compound & system & functional & remark & result \\
\hline
amorphous Si3N4 with surface densities of 4.3 NH2 and 4.3 NH per nm² & reaction [C2H3O2]* + HfCl4 → Cl* + [C2H3O2]HfCl3 at a full inhibitor layer of acetic acid (bound by AcOH + NH2* → C2H3O2* + NH3; 4.3 per nm²), supercell area 1.16 nm², p_gas = 10 Pa & transition-state theory on r²SCAN+rVV10 & not checked against measurements; its edge-sharing tetrahedra may be unusually reactive; one patch of a glass that a learned potential made; the slab has a lower form; with estimated vibrations & log10(r_net / s⁻¹) per site at 150 °C, competing reactions neglected -21.0; log10(r_net / s⁻¹) per site at 250 °C, competing reactions neglected -14.5; log10(r_net / s⁻¹) per site at 350 °C, competing reactions neglected -10.1 \\
amorphous HfO2 with 6.7×10¹⁴ OH/cm² & reaction HfCl4 → HfCl3* + Cl* at a full inhibitor layer of methanesulfonic acid (bound by MeSO3H + OH* → CH3SO3* + H2O; 4.2 per nm²), less one molecule per cell,, supercell area 1.19 nm², p_gas = 10 Pa & transition-state theory on optB88-vdW//r²SCAN+rVV10 & not checked against measurements; one patch of a glass that a learned potential made; other bonds change too; the product can fall back, so it assumes a further step that takes 1 s; the reference layer relaxed to a lower form; with estimated vibrations & log10(r_net / s⁻¹) per site at 150 °C, competing reactions neglected -8.4; log10(r_net / s⁻¹) per site at 250 °C, competing reactions neglected -8.8; log10(r_net / s⁻¹) per site at 350 °C, competing reactions neglected -9.5 \\
OCH3-terminated α-cristobalite SiO2(101) (4.9 OCH3/nm²) & reaction BuSH → SBu* + H* (by S-H scission, opening one of the surface's Si-O bonds; BuSH = butanethiol), supercell area 1.63 nm², p_gas = 10 Pa & transition-state theory on HSE06-D3(BJ)//r²SCAN+rVV10 & r2SCAN+rVV10 missed its lab check on sticking probabilities; the product can fall back, so it assumes a further step that takes 1 s; with estimated vibrations & log10(r_net / s⁻¹) per site at 150 °C, competing reactions neglected -28.5; log10(r_net / s⁻¹) per site at 250 °C, competing reactions neglected -25.9; log10(r_net / s⁻¹) per site at 350 °C, competing reactions neglected -24.2; log10(r_net / s⁻¹) per site at 450 °C, competing reactions neglected -22.9 \\
amorphous Al2O3 with 7.2×10¹⁴ OH/cm² & reaction O-H* + MoOCl4 → O-MoOCl3* + HCl, supercell area 1.11 nm², p_gas = 10 Pa & transition-state theory on r²SCAN+rVV10 & this method missed its lab check on sticking probabilities; includes a surface proton's move; one patch of a glass that a learned potential made; other bonds change too; the slab has a lower form & log10(r_net / s⁻¹) per site at 150 °C, competing reactions neglected 4.2; log10(r_net / s⁻¹) per site at 250 °C, competing reactions neglected 4.2; log10(r_net / s⁻¹) per site at 350 °C, competing reactions neglected 4.1; log10(r_net / s⁻¹) per site at 450 °C, competing reactions neglected 4.1 \\